formula  symmetry  system  functional  result
SrCaPd2Au8  Imm2, #44  -  DFT-HSE06  density of states within about 0.4 eV of the Fermi energy 0.234 states/eV per atom; SrPdAu4–CaPdAu4 mixing energy (P-6m2 endmembers as reference) -1.155 meV/atom
Ta2TiAl9  Fmmm, #69  -  optB88-vdW  density of states within about 0.4 eV of the Fermi energy 0.275 states/eV per atom
CaLa2SnN  P4/mmm, #123  -  HSE12s  density of states within about 0.4 eV of the Fermi energy 0.372 states/eV per atom
Ni2PtAg3Bi6  R-3, #148  +1% (0001) biaxial strain  r2SCAN+SOC  density of states within about 0.4 eV of the Fermi energy 0.392 states/eV per atom; strain-induced change in total energy 1.586 meV/atom; ⟨σ∥⟩ (tension positive) 1.067 GPa
Rh2AlSi2  C2/m, #12  -  BLYP  density of states within about 0.4 eV of the Fermi energy 0.244 states/eV per atom
Y2ScRh3Ni3In3  Imm2, #44  +0.5% (010) biaxial strain  DFT-HSE06  density of states within about 0.4 eV of the Fermi energy 0.459 states/eV per atom; strain-induced change in total energy 0.672 meV/atom; ⟨σ∥⟩ (tension positive) 1.148 GPa
Ta3B4  Immm, #71  -  r2SCAN+SOC  density of states within about 0.4 eV of the Fermi energy 0.258 states/eV per atom
Hf2ZrTi6CN2  Cm, #8  -  DFT-r2SCAN  density of states within about 0.4 eV of the Fermi energy 0.611 states/eV per atom; largest normal-mode wavenumber at the simulation cell's Brillouin-zone center 660.4 1/cm; Zr3Ti6CN2–Hf3Ti6CN2 mixing energy (C2/m endmembers as reference) 1.513 meV/atom
Hf2ZrIr6Pt3  C2/m  +1.5% biaxial strain in the (001) plane  DFT (LDA)  density of states within about 0.4 eV of the Fermi energy 0.569 states/eV per atom; strain-induced change in total energy 13.65 meV/atom; ⟨σ∥⟩ (tension positive) 9.380 GPa
SnGeSi4  P3m1, #156  -1.6% strain applied along the [0001] axis  SCAN  density of states within about 0.4 eV of the Fermi energy 0.062 states/eV per atom
Sc3Co2Pd  P4/mmm  -  DFT-PBEsol  density of states within about 0.4 eV of the Fermi energy 0.608 states/eV per atom; degree of spin polarisation around EF 6.25 %; highest spin magnetic moment among all atomic sites 0.354 μ_B
NiPt2Au9  C2/m  +3% biaxial strain in the (001) plane  MS-B86bl  density of states within about 0.4 eV of the Fermi energy 0.589 states/eV per atom
LaLuCo2Si2  Imma, #74  +2.4% strain applied along the [100] axis  DFT-PBEsol  density of states within about 0.4 eV of the Fermi energy 0.795 states/eV per atom; strain-induced change in total energy 3.238 meV/atom; uniaxial tensile stress (negative in compression) 2.184 GPa
Zr8AgAuIn2  C2/m  +2% biaxial strain in the (001) plane  optB88-vdW  density of states within about 0.4 eV of the Fermi energy 1.011 states/eV per atom
Pd2InF8  C2/m, #12  -0.5% strain applied along the [010] axis  DFT-PBEsol  density of states within about 0.4 eV of the Fermi energy 0.251 states/eV per atom; strain-induced change in total energy 0.330 meV/atom; uniaxial tensile stress (negative in compression) -0.473 GPa
TaWMo2S8  P3m1  +1.5% biaxial strain in the (0001) plane  HSE06+D3(BJ)  density of states within about 0.4 eV of the Fermi energy 0.150 states/eV per atom; strain-induced change in total energy 7.593 meV/atom; ⟨σ∥⟩ (tension positive) 4.654 GPa